Relaxed structures from a DFT study of these cases:
- an N vacancy with added H and F near the interface of Si3N4 on the polar faces of GaN
- an N vacancy near the interface of Si3N4 on the polar faces of GaN

They can include metastable forms and reference structures, such as a clean host or a free molecule. Learned potentials proposed many of the starting structures, and made any amorphous part.

A periodic cell (FGa75H22N145Si50, charge +1), relaxed in r2SCAN:
293
Lattice="11.4786 0 0 -0.4415 11.4701 0 -0.2932 -0.2245 23.9293" pbc="T T T"
H 7.245 10.309 0.022
N 10.159 1.231 0.445
N 0.03 6.63 0.549
N 9.184 4.406 0.687
N 1.685 0.433 0.844
N 6.993 1.968 0.798
N 3.839 2.714 0.842
N 0.761 3.566 0.841
N 6.133 4.983 0.766
N 2.166 8.858 0.834
N 10.538 9.637 0.786
N 4.305 11.09 0.782
N 3.055 5.777 0.867
N 8.304 7.358 0.929
N 5.264 8.08 0.896
N 7.418 10.406 1.012
Ga 8.738 2.501 1.251
Ga 9.232 10.974 1.318
Ga 6.53 0.276 1.447
Ga 0.402 1.679 1.361
Ga 5.692 3.173 1.409
Ga 10.95 4.876 1.422
Ga 4.751 6.263 1.413
Ga 1.783 7.031 1.367
Ga 10.134 7.842 1.351
Ga 0.84 10.184 1.388
Ga 3.373 0.901 1.455
Ga 2.583 4.086 1.466
Ga 7.846 5.563 1.461
Ga 3.916 9.339 1.493
Ga 6.998 8.617 1.558
N 0.354 1.745 3.34
N 8.796 2.509 3.272
N 10.967 4.837 3.344
N 10.105 7.851 3.316
N 9.219 10.942 3.3
N 6.532 0.202 3.402
N 3.472 0.951 3.406
N 5.654 3.264 3.37
N 2.569 4.005 3.411
N 7.875 5.554 3.384
N 4.813 6.32 3.385
N 1.691 7.093 3.355
N 3.907 9.368 3.413
N 0.812 10.127 3.365
N 7.001 8.617 3.465
Ga 1.68 0.455 3.985
Ga 10.09 1.242 3.99
Ga 7.012 2.001 3.957
Ga 3.901 2.737 4.025
Ga 0.801 3.513 3.997
Ga 9.211 4.271 3.982
Ga 6.101 5.033 4.016
Ga 3.022 5.81 3.98
Ga -0.053 6.607 4.017
Ga 8.35 7.34 4.016
Ga 2.119 8.865 4.02
Ga 10.529 9.651 3.976
Ga 7.454 10.433 4.003
Ga 5.226 8.087 4.053
Ga 4.343 11.162 4.053
N 7.007 1.995 5.933
N 9.216 4.281 5.938
N 3.018 5.811 5.95
N 10.525 9.654 5.944
N 1.685 0.463 5.963
N 10.091 1.23 5.959
N 3.902 2.747 5.979
N 0.806 3.515 5.958
N 6.114 5.037 5.961
N -0.068 6.59 5.971
N 8.342 7.352 5.965
N 5.221 8.101 5.99
N 2.125 8.88 5.974
N 7.451 10.423 5.959
N 4.341 11.166 6
Ga 6.556 0.218 6.595
Ga 3.444 0.971 6.618
Ga 0.378 1.736 6.621
Ga 8.762 2.499 6.583
Ga 5.672 3.249 6.589
Ga 2.576 4.027 6.593
Ga 10.981 4.796 6.59
Ga 7.881 5.556 6.555
Ga 4.782 6.303 6.59
Ga 1.711 7.091 6.594
Ga 10.103 7.885 6.6
Ga 6.995 8.636 6.564
Ga 3.89 9.379 6.605
Ga 0.808 10.159 6.616
Ga 9.211 10.921 6.605
N 8.759 2.51 8.542
N 5.668 3.245 8.547
N 7.879 5.57 8.5
N 4.788 6.29 8.541
N 1.716 7.094 8.547
N 6.98 8.643 8.512
N 3.882 9.368 8.549
N 6.544 0.207 8.562
N 3.442 0.973 8.579
N 0.386 1.732 8.601
N 2.578 4.02 8.554
N 10.998 4.804 8.554
N 10.107 7.914 8.571
N 0.816 10.158 8.6
N 9.207 10.923 8.576
Ga 9.21 4.31 9.12
Ga -0.048 6.609 9.143
Ga 8.311 7.367 9.08
Ga 5.216 8.087 9.122
Ga 10.082 1.243 9.198
Ga 6.995 1.989 9.188
Ga 3.899 2.755 9.21
Ga 0.839 3.515 9.232
Ga 6.127 5.024 9.153
Ga 3.017 5.797 9.189
Ga 2.132 8.867 9.223
Ga 7.434 10.409 9.183
Ga 4.316 11.15 9.171
Ga 1.708 0.453 9.286
Ga 10.544 9.706 9.261
N 8.307 7.404 11.006
N 10.057 1.26 11.143
N 9.219 4.364 11.052
N 6.156 4.997 11.119
N 3.01 5.788 11.135
N -0.062 6.668 11.104
N 5.21 8.045 11.056
N 4.274 11.102 11.113
N 7.002 1.975 11.163
N 3.902 2.759 11.169
N 0.834 3.529 11.233
N 2.139 8.836 11.19
N 7.417 10.404 11.157
N 1.715 0.43 11.281
N 10.546 9.759 11.352
Ga 10.986 4.871 11.64
Ga 10.048 7.934 11.581
Ga 6.47 0.172 11.717
Ga 8.776 2.593 11.707
Ga 7.889 5.641 11.678
Ga 4.796 6.251 11.707
Ga 6.938 8.611 11.684
Ga 3.926 9.295 11.747
Ga 5.671 3.224 11.774
Ga 1.723 7.053 11.824
Ga 3.493 0.973 11.863
Ga 0.348 1.717 11.856
Ga 2.608 4.043 11.922
Ga 9.101 11.027 11.877
Ga 0.935 10.108 12.024
H 9.027 8.547 13.23
H 0.191 1.535 13.393
N 6.089 0.001 13.547
H 3.786 1.132 13.455
N 8.937 3.039 13.56
N 10.912 5.195 13.599
N 8.293 5.956 13.558
N 4.991 6.075 13.609
N 6.771 8.309 13.566
F 10.776 7.833 13.726
N 2.939 4.217 13.802
N 1.692 6.996 13.784
N 4.041 8.715 13.761
N 9.011 0.039 13.922
N 5.568 3.135 13.855
H 0.029 4.435 13.99
N 1.524 9.756 13.972
H 6.539 3.368 14.093
Si 9.218 4.661 14.09
Si 8.224 7.594 14.063
H 4.317 9.645 14.118
Si 5.387 7.593 14.224
Si 4.537 4.618 14.357
Si 0.165 6.63 14.389
H 0.453 2.616 14.481
Si 2.446 8.352 14.512
H 9.313 11.026 14.476
Si 5.554 1.328 14.565
Si 6.948 11.21 14.62
Si 8.81 1.768 14.704
N 0.553 3.368 15.17
N 7.233 1.407 15.264
Si 2.185 3.857 15.282
Si 0.887 10.583 15.257
N 1.516 0.791 15.497
N 9.235 4.384 15.746
N 10.661 10.634 15.673
N 8.525 7.941 15.758
N 4.647 0.432 15.908
N 10.074 1.841 15.905
N 3.38 2.705 15.857
N 5.701 7.644 15.922
N 6.593 10.188 15.918
N -0.316 6.742 16.036
N 4.708 4.809 16.085
Si 10.609 3.453 16.184
N 2.821 8.039 16.201
Si -0.12 0.8 16.273
Si 3.014 1.147 16.293
N 1.956 5.223 16.4
H 9.097 5.151 16.394
Si 7.053 8.607 16.422
Si 9.833 7.582 16.855
Si 4.394 7.922 16.943
N 1.293 10.024 16.9
Si 5.274 10.86 16.929
Si 4.542 3.321 16.992
H 6.426 2.047 17.066
Si 3.46 5.379 17.204
Si 0.523 5.696 17.213
Si -0.362 10.199 17.301
N 11.074 4.178 17.633
Si 2.516 9.166 17.619
N 4.26 9.574 17.556
N 5.699 2.342 17.724
H 6.815 6.029 17.812
N 2.579 1.34 17.934
N 10.317 8.897 17.919
N -0.155 0.316 17.994
N 9.399 6.432 18.041
N 4.076 6.675 18.113
N 7.111 8.755 18.134
N 6.865 0.112 18.173
N 3.494 3.987 18.199
H 2.038 0.602 18.358
N 0.617 6.724 18.608
H 8.725 2.12 18.682
Si 7.931 5.981 18.77
Si 2.671 2.719 18.946
Si 7.384 10.35 18.876
N 9.632 2.185 19.137
Si 10.055 3.861 19.075
Si 5.923 1.263 19.16
N 8.357 4.42 19.324
N 2.11 8.836 19.343
Si 10.364 0.67 19.428
Si 10.561 6.495 19.359
N 8.991 10.651 19.494
Si 10.117 9.276 19.633
Si 6.509 8.113 19.711
Si 4.283 6.261 19.84
N 4.984 -0.074 19.954
N 1.296 3.018 19.971
Si 1.61 7.258 19.967
N 3.817 2.289 20.123
N 10.921 4.966 20.079
N 5.432 4.888 20.169
N 7.507 6.846 20.226
N 2.571 5.849 20.287
N 9.9 7.751 20.301
N 4.903 7.912 20.271
N 6.646 9.741 20.307
N 6.409 2.467 20.37
Si 7.116 4.037 20.436
N 2.145 0.309 20.513
Si 1.123 4.643 20.624
N -0.026 9.877 20.585
Si 1.722 10.055 20.589
Si 3.78 0.729 20.801
Si 4.902 3.353 20.762
Si 4.786 9.726 20.804
N 10.992 0.922 21.139
Si 1.132 1.587 21.063
H -0.392 10.686 21.104
Si 8.698 7.356 21.464
H 0.162 8.227 21.529
N 0.705 7.365 21.574
N 3.144 9.869 21.677
Si 7.266 10.082 21.912
N 8.368 0.272 22.142
N 7.366 4.301 22.173
N 0.77 4.824 22.328
N 8.21 8.732 22.31
N 4.521 3.629 22.417
N 9.549 6.02 22.363
N 5.537 10.138 22.401
H 7.564 0.81 22.49
N 4.082 0.932 22.476
Si 9.803 1.251 22.504
N 1.676 2.295 22.543
N 10.121 3.026 22.52
H 5.494 6.116 22.562
Si -0.163 6.234 22.659
Si 8.97 4.39 22.84
Si 5.788 4.72 22.946
Si 0.38 3.345 23.049
Si 4.058 10.82 22.962
Si 3.431 2.399 23.051
H 1.929 8.632 23.741
H 10.175 9.396 23.694
H 7.959 7.286 23.847
H 5.01 7.911 23.805

A periodic cell (FGa75H22N145Si50, charge +3), relaxed in r2SCAN:
293
Lattice="11.4786 0 0 -0.4415 11.4701 0 -0.2932 -0.2245 23.9293" pbc="T T T"
H 7.284 10.281 0.024
N 10.146 1.231 0.448
N 0.015 6.635 0.56
N 9.166 4.407 0.689
N 1.678 0.438 0.84
N 6.984 1.974 0.791
N 3.829 2.721 0.835
N 0.744 3.568 0.849
N 6.117 4.989 0.761
N 2.16 8.862 0.832
N 10.532 9.639 0.789
N 4.288 11.107 0.767
N 3.047 5.783 0.865
N 8.297 7.361 0.939
N 5.259 8.087 0.895
N 7.414 10.406 1.016
Ga 8.726 2.503 1.253
Ga 9.228 10.975 1.325
Ga 6.523 0.278 1.43
Ga 0.394 1.68 1.362
Ga 5.683 3.177 1.406
Ga 10.934 4.878 1.428
Ga 4.741 6.272 1.412
Ga 1.777 7.037 1.367
Ga 10.124 7.849 1.361
Ga 0.837 10.188 1.385
Ga 3.363 0.91 1.454
Ga 2.573 4.093 1.464
Ga 7.833 5.567 1.463
Ga 3.912 9.35 1.481
Ga 6.991 8.619 1.567
N 0.357 1.748 3.34
N 8.798 2.512 3.272
N 10.967 4.841 3.35
N 10.107 7.855 3.324
N 9.224 10.944 3.306
N 6.537 0.204 3.392
N 3.477 0.957 3.404
N 5.657 3.269 3.369
N 2.572 4.009 3.409
N 7.877 5.557 3.387
N 4.817 6.324 3.386
N 1.695 7.097 3.357
N 3.913 9.374 3.406
N 0.817 10.13 3.364
N 7.006 8.619 3.474
Ga 7.015 2.002 3.945
Ga 1.686 0.458 3.975
Ga 10.094 1.246 3.984
Ga 3.905 2.742 4.017
Ga 0.806 3.515 3.989
Ga 9.212 4.273 3.978
Ga 6.104 5.037 4.014
Ga 3.028 5.813 3.971
Ga -0.047 6.611 4.013
Ga 8.355 7.341 4.016
Ga 5.229 8.092 4.047
Ga 2.128 8.871 4.009
Ga 10.536 9.655 3.973
Ga 7.458 10.437 3.995
Ga 4.35 11.166 4.042
N 7.023 1.996 5.929
N 9.23 4.283 5.942
N 3.036 5.813 5.948
N 10.543 9.656 5.948
N 1.702 0.467 5.958
N 10.106 1.235 5.959
N 3.918 2.752 5.977
N 0.824 3.517 5.955
N 6.132 5.04 5.968
N -0.051 6.593 5.975
N 8.359 7.352 5.975
N 5.238 8.104 5.992
N 2.146 8.885 5.969
N 7.466 10.425 5.958
N 4.358 11.169 5.997
Ga 6.574 0.221 6.58
Ga 3.461 0.975 6.598
Ga 0.395 1.738 6.604
Ga 8.776 2.5 6.573
Ga 5.69 3.248 6.574
Ga 2.593 4.031 6.58
Ga 10.998 4.794 6.57
Ga 7.9 5.556 6.551
Ga 4.799 6.307 6.579
Ga 1.734 7.096 6.575
Ga 10.122 7.887 6.589
Ga 7.013 8.639 6.552
Ga 3.909 9.383 6.594
Ga 0.831 10.163 6.596
Ga 9.226 10.925 6.587
N 8.785 2.51 8.546
N 5.696 3.242 8.544
N 11.027 4.798 8.545
N 7.913 5.567 8.518
N 4.817 6.296 8.543
N 1.751 7.1 8.537
N 7.015 8.642 8.517
N 3.915 9.369 8.549
N 6.574 0.21 8.56
N 3.471 0.977 8.568
N 0.412 1.731 8.595
N 2.605 4.027 8.556
N 10.14 7.914 8.587
N 0.85 10.164 8.591
N 9.232 10.927 8.567
Ga 9.251 4.3 9.105
Ga 6.147 5.019 9.122
Ga -0.004 6.594 9.101
Ga 8.34 7.369 9.06
Ga 5.251 8.092 9.109
Ga 4.346 11.157 9.145
Ga 10.111 1.242 9.18
Ga 7.022 1.988 9.18
Ga 3.927 2.756 9.184
Ga 0.864 3.511 9.21
Ga 3.046 5.805 9.173
Ga 2.162 8.872 9.204
Ga 10.578 9.725 9.22
Ga 7.463 10.414 9.165
Ga 1.74 0.459 9.262
N 8.374 7.392 11.031
N 10.093 1.253 11.133
N 9.28 4.353 11.073
N 6.194 4.994 11.109
N 3.048 5.805 11.137
N -0.004 6.645 11.08
N 5.274 8.051 11.064
N 4.311 11.11 11.095
N 7.039 1.972 11.174
N 3.938 2.763 11.158
N 0.86 3.523 11.226
N 2.177 8.844 11.182
N 7.458 10.399 11.153
N 1.759 0.439 11.273
Ga 10.145 7.932 11.433
N 10.585 9.763 11.352
Ga 11.047 4.876 11.648
Ga 7.939 5.614 11.557
Ga 6.506 0.163 11.71
Ga 8.816 2.571 11.702
Ga 4.839 6.26 11.678
Ga 7.006 8.608 11.665
Ga 3.968 9.305 11.708
Ga 3.536 0.976 11.82
Ga 0.381 1.707 11.842
Ga 5.704 3.221 11.764
Ga 1.744 7.069 11.805
Ga 2.633 4.042 11.859
Ga 9.138 11.026 11.86
Ga 0.977 10.125 12.007
H 0.213 1.482 13.374
N 6.08 -0.062 13.532
H 3.913 1.168 13.459
F 9.742 7.947 13.527
N 9.011 2.989 13.568
N 5.09 6.077 13.6
N 6.954 8.26 13.573
N 10.975 5.195 13.667
N 8.202 5.816 13.655
N 4.117 8.732 13.737
N 5.54 3.154 13.847
N 2.896 4.263 13.755
N 1.622 7.121 13.752
N 9.008 0.01 13.934
H -0.009 4.311 13.934
H 7.242 5.548 13.923
N 1.572 9.81 13.954
H 6.503 3.348 14.138
Si 9.326 4.561 14.133
H 4.398 9.677 14.059
Si 8.314 7.515 14.205
Si 5.465 7.623 14.208
Si 4.503 4.635 14.316
Si 5.479 1.284 14.509
H 0.385 2.475 14.502
Si 2.488 8.422 14.479
H 9.303 10.991 14.489
Si 6.933 11.208 14.617
Si 8.802 1.721 14.712
Si 0.6 6.277 14.756
N 0.508 3.26 15.15
N 7.197 1.409 15.21
Si 2.14 3.747 15.185
Si 0.876 10.556 15.262
N 1.48 0.76 15.507
N 10.655 10.571 15.697
N 3.336 2.677 15.799
N 9.244 4.333 15.785
N 8.517 7.923 15.841
N 4.613 0.416 15.895
N 10.037 1.776 15.946
N 5.723 7.642 15.912
N 6.581 10.189 15.918
N 4.577 4.85 16.036
N 1.735 5.302 16.135
N -0.357 6.747 16.093
Si 10.599 3.369 16.231
N 2.826 8.006 16.154
Si -0.149 0.739 16.301
Si 2.981 1.122 16.291
H 9.123 5.109 16.428
Si 7.039 8.628 16.461
Si 9.83 7.587 16.933
Si 4.391 7.92 16.913
N 1.303 9.988 16.897
Si 5.252 10.869 16.925
H 6.318 2.144 17.05
Si 4.416 3.369 16.97
Si 3.311 5.466 17.083
Si 0.393 5.655 17.297
Si -0.343 10.165 17.335
N 4.25 9.559 17.53
Si 2.517 9.138 17.643
N 5.576 2.394 17.71
N 11.065 4.12 17.669
H 6.817 6.036 17.809
N 2.524 1.361 17.914
N -0.161 0.281 18.017
N 10.324 8.883 17.972
N 3.238 4.052 18.063
N 9.399 6.408 18.082
N 3.977 6.685 18.07
N 6.822 0.143 18.16
N 7.093 8.774 18.153
H 2.036 0.605 18.371
N 0.598 6.689 18.647
H 8.682 2.094 18.728
Si 7.909 5.973 18.795
Si 2.57 2.745 18.921
Si 7.343 10.378 18.888
Si 5.851 1.288 19.139
N 9.607 2.162 19.143
Si 10.018 3.834 19.128
N 8.327 4.403 19.33
Si 10.535 6.492 19.428
N 2.074 8.829 19.35
Si 10.345 0.653 19.452
N 8.955 10.651 19.506
Si 6.481 8.122 19.725
Si 10.084 9.283 19.677
Si 4.242 6.258 19.814
N 4.923 -0.059 19.916
N 1.233 3.015 19.983
Si 1.594 7.254 20.007
N 3.776 2.332 20.051
N 5.386 4.888 20.105
N 10.886 4.952 20.106
N 7.476 6.848 20.234
N 4.864 7.911 20.232
N 2.552 5.845 20.307
N 9.863 7.758 20.335
N 6.598 9.758 20.306
N 6.359 2.467 20.352
Si 7.082 4.022 20.437
N 2.107 0.324 20.492
N -0.052 9.877 20.616
Si 1.693 10.067 20.597
Si 4.855 3.375 20.742
Si 1.094 4.639 20.654
Si 3.737 0.769 20.764
Si 4.742 9.743 20.795
Si 1.092 1.583 21.08
H -0.414 10.683 21.146
N 10.961 0.91 21.155
Si 8.655 7.36 21.493
H 0.144 8.231 21.543
N 0.674 7.359 21.583
N 3.106 9.873 21.671
Si 7.218 10.101 21.917
N 8.33 0.284 22.147
N 7.335 4.298 22.163
N 0.742 4.828 22.347
N 8.154 8.743 22.31
N 4.052 0.955 22.438
N 4.485 3.646 22.396
N 9.517 6.024 22.375
N 5.492 10.156 22.386
H 7.531 0.826 22.501
Si 9.771 1.249 22.521
N 1.65 2.302 22.544
N 10.095 3.026 22.52
H 5.47 6.115 22.541
Si -0.193 6.236 22.684
Si 8.941 4.388 22.844
Si 5.761 4.724 22.946
Si 4.021 10.843 22.949
Si 3.406 2.412 23.047
Si 0.351 3.345 23.062
H 1.923 8.634 23.739
H 10.173 9.402 23.698
H 5.011 7.916 23.804
H 7.947 7.287 23.858

A periodic cell (FGa75H22N145Si50, charge +3), relaxed in r2SCAN:
293
Lattice="11.4786 0 0 -0.4415 11.4701 0 -0.2932 -0.2245 23.9293" pbc="T T T"
H 7.291 10.279 0.022
N 10.154 1.225 0.448
N 0.023 6.628 0.563
N 9.174 4.4 0.69
N 1.685 0.432 0.84
N 6.992 1.969 0.787
N 3.838 2.716 0.835
N 6.125 4.984 0.761
N 2.167 8.857 0.833
N 10.54 9.634 0.79
N 4.297 11.102 0.765
N 0.752 3.561 0.852
N 3.054 5.777 0.865
N 8.304 7.356 0.939
N 5.266 8.082 0.894
N 7.422 10.401 1.014
Ga 8.733 2.497 1.254
Ga 9.235 10.969 1.326
Ga 6.531 0.274 1.431
Ga 0.401 1.673 1.364
Ga 5.692 3.171 1.406
Ga 10.942 4.872 1.431
Ga 4.748 6.267 1.413
Ga 1.786 7.032 1.37
Ga 10.131 7.844 1.362
Ga 0.844 10.183 1.386
Ga 3.371 0.905 1.454
Ga 2.582 4.088 1.465
Ga 7.841 5.562 1.463
Ga 3.919 9.345 1.482
Ga 6.998 8.614 1.565
N 0.364 1.743 3.341
N 8.804 2.507 3.271
N 10.114 7.851 3.324
N 9.231 10.94 3.305
N 6.544 0.201 3.391
N 3.484 0.952 3.404
N 5.665 3.264 3.367
N 2.579 4.005 3.41
N 10.974 4.837 3.35
N 7.884 5.553 3.385
N 4.824 6.32 3.386
N 1.702 7.093 3.359
N 3.92 9.37 3.406
N 0.824 10.126 3.366
N 7.013 8.615 3.471
Ga 7.023 1.998 3.948
Ga 1.693 0.455 3.975
Ga 10.1 1.242 3.985
Ga 3.914 2.738 4.017
Ga 0.812 3.512 3.989
Ga 9.218 4.269 3.978
Ga 6.112 5.032 4.013
Ga 3.035 5.81 3.974
Ga -0.041 6.606 4.015
Ga 8.361 7.337 4.016
Ga 5.237 8.088 4.047
Ga 2.135 8.867 4.011
Ga 10.542 9.651 3.973
Ga 7.465 10.433 3.995
Ga 4.358 11.162 4.041
N 7.03 1.995 5.93
N 9.236 4.279 5.939
N 10.547 9.653 5.948
N 1.709 0.465 5.957
N 10.11 1.232 5.958
N 3.927 2.75 5.975
N 0.828 3.516 5.955
N 6.138 5.037 5.963
N 3.043 5.811 5.952
N -0.046 6.59 5.977
N 8.364 7.349 5.971
N 5.245 8.101 5.99
N 2.152 8.881 5.972
N 7.472 10.423 5.956
N 4.366 11.167 5.995
Ga 6.582 0.22 6.582
Ga 3.47 0.973 6.596
Ga 0.398 1.736 6.602
Ga 8.782 2.5 6.578
Ga 5.698 3.248 6.579
Ga 2.599 4.024 6.575
Ga 11 4.791 6.574
Ga 7.906 5.552 6.552
Ga 4.811 6.303 6.578
Ga 1.737 7.091 6.576
Ga 10.124 7.884 6.59
Ga 7.021 8.636 6.553
Ga 3.919 9.381 6.589
Ga 0.834 10.162 6.592
Ga 9.231 10.924 6.588
N 8.791 2.512 8.548
N 5.705 3.245 8.549
N 2.609 4.018 8.549
N 11.026 4.798 8.547
N 7.918 5.564 8.508
N 4.83 6.292 8.542
N 1.752 7.095 8.548
N 7.022 8.64 8.513
N 3.925 9.37 8.545
N 6.582 0.21 8.56
N 3.479 0.977 8.564
N 0.415 1.732 8.59
N 10.139 7.911 8.584
N 0.853 10.165 8.588
N 9.236 10.926 8.567
Ga 9.247 4.305 9.126
Ga 6.167 5.021 9.143
Ga 3.062 5.792 9.146
Ga -0.016 6.593 9.101
Ga 8.338 7.357 9.074
Ga 5.262 8.09 9.106
Ga 4.355 11.159 9.142
Ga 1.745 0.465 9.248
Ga 10.114 1.242 9.182
Ga 7.03 1.989 9.186
Ga 3.937 2.755 9.185
Ga 0.864 3.512 9.206
Ga 2.171 8.879 9.18
Ga 10.578 9.718 9.216
Ga 7.468 10.409 9.169
N 8.364 7.383 11.023
N 10.099 1.251 11.134
N 9.277 4.358 11.077
N 6.205 5 11.122
N 3.063 5.782 11.119
N -0.013 6.652 11.099
N 5.277 8.053 11.059
N 4.318 11.114 11.092
N 7.044 1.976 11.178
N 3.946 2.764 11.159
N 0.862 3.526 11.218
N 2.187 8.847 11.178
N 7.461 10.397 11.155
N 1.768 0.45 11.256
N 10.592 9.761 11.342
Ga 10.111 7.933 11.46
Ga 6.514 0.168 11.71
Ga 8.825 2.579 11.712
Ga 11.038 4.871 11.661
Ga 7.942 5.617 11.695
Ga 4.853 6.262 11.675
Ga 1.773 7.048 11.67
Ga 7.016 8.601 11.679
Ga 3.987 9.311 11.695
Ga 3.545 0.979 11.827
Ga 0.383 1.713 11.834
Ga 5.715 3.232 11.768
Ga 2.633 4.026 11.856
Ga 9.14 11.027 11.862
Ga 0.975 10.147 11.953
H 3.885 1.155 13.449
H 0.251 1.496 13.371
N 6.087 -0.054 13.536
F 9.739 8.08 13.528
N 9.048 2.978 13.572
N 8.328 5.831 13.603
N 4.978 6.115 13.592
H 0.725 7.892 13.583
N 6.972 8.244 13.575
N 11.062 5.118 13.692
N 4.151 8.753 13.736
N 2.863 4.289 13.764
N 1.487 7.223 13.765
N 9.021 0.004 13.93
N 5.538 3.165 13.851
H 0.047 4.217 13.89
H 4.453 9.707 14.027
N 1.581 9.803 13.957
H 6.495 3.413 14.129
Si 9.304 4.58 14.131
Si 8.328 7.42 14.179
Si 5.497 7.605 14.203
Si 4.499 4.651 14.311
Si 5.522 1.3 14.526
H 0.397 2.439 14.541
Si 2.569 8.49 14.518
H 9.311 10.977 14.483
Si 6.949 11.198 14.613
Si 8.822 1.721 14.71
Si 0.612 6.136 14.827
N 7.216 1.403 15.215
N 0.537 3.199 15.216
Si 2.156 3.703 15.192
Si 0.887 10.546 15.274
N 1.507 0.74 15.517
N 10.672 10.561 15.701
N 3.369 2.659 15.79
N 9.262 4.316 15.788
N 8.531 7.885 15.83
N 4.638 0.408 15.898
N 5.741 7.63 15.911
N 6.601 10.177 15.915
N 10.041 1.754 15.962
N 4.575 4.85 16.034
N 1.732 5.291 16.119
N -0.346 6.718 16.105
N 2.86 7.986 16.146
Si 10.599 3.35 16.245
Si -0.132 0.731 16.31
Si 3.009 1.106 16.295
H 9.102 5.082 16.431
Si 7.07 8.607 16.444
Si 9.827 7.564 16.928
Si 4.423 7.911 16.919
N 1.316 9.954 16.9
Si 5.278 10.858 16.922
Si 4.43 3.367 16.967
H 6.336 2.151 17.056
Si 3.323 5.462 17.083
Si 0.383 5.636 17.328
Si -0.333 10.147 17.337
N 4.264 9.549 17.53
N 5.588 2.395 17.713
N 11.073 4.101 17.687
Si 2.537 9.127 17.662
H 6.832 6.021 17.811
N 2.54 1.354 17.914
N -0.14 0.264 18.024
N 10.333 8.864 17.97
N 3.233 4.045 18.05
N 9.415 6.393 18.094
N 3.981 6.682 18.073
N 7.106 8.764 18.144
N 6.837 0.136 18.159
H 2.035 0.602 18.361
H 8.705 2.077 18.712
N 0.611 6.679 18.661
Si 7.922 5.958 18.799
Si 2.577 2.737 18.922
Si 7.357 10.366 18.883
Si 5.865 1.28 19.138
Si 10.028 3.82 19.142
N 9.619 2.147 19.152
N 8.339 4.389 19.338
Si 10.543 6.483 19.442
N 2.09 8.817 19.359
Si 10.359 0.639 19.457
N 8.969 10.638 19.505
Si 6.496 8.113 19.719
Si 10.096 9.27 19.674
Si 4.254 6.251 19.82
N 4.933 -0.065 19.913
N 3.785 2.329 20.049
N 1.242 3.006 19.986
Si 1.607 7.243 20.02
N 5.396 4.88 20.103
N 10.896 4.943 20.116
N 7.488 6.84 20.234
N 4.878 7.903 20.229
N 2.566 5.836 20.314
N 9.874 7.751 20.344
N 6.61 9.749 20.302
N 6.367 2.458 20.355
Si 7.094 4.01 20.442
N 2.119 0.317 20.493
N -0.038 9.867 20.612
Si 1.705 10.061 20.601
Si 4.864 3.368 20.744
Si 1.104 4.628 20.662
Si 3.749 0.765 20.762
Si 4.755 9.737 20.794
Si 1.103 1.574 21.084
H -0.404 10.67 21.144
N 10.973 0.898 21.16
Si 8.662 7.352 21.497
H 0.155 8.223 21.548
N 0.685 7.351 21.59
N 3.119 9.866 21.671
Si 7.229 10.094 21.915
N 8.341 0.277 22.146
N 7.343 4.29 22.166
N 8.161 8.735 22.312
N 4.063 0.95 22.436
N 4.494 3.641 22.397
N 0.753 4.82 22.353
N 9.526 6.016 22.378
N 5.503 10.151 22.383
H 7.541 0.818 22.499
Si 9.781 1.241 22.524
N 1.66 2.295 22.546
N 10.104 3.018 22.52
H 5.48 6.108 22.539
Si -0.184 6.227 22.691
Si 8.95 4.38 22.847
Si 5.769 4.718 22.948
Si 4.033 10.838 22.948
Si 3.416 2.406 23.049
Si 0.36 3.337 23.066
H 1.93 8.628 23.741
H 10.181 9.396 23.698
H 5.017 7.91 23.803
H 7.954 7.283 23.858
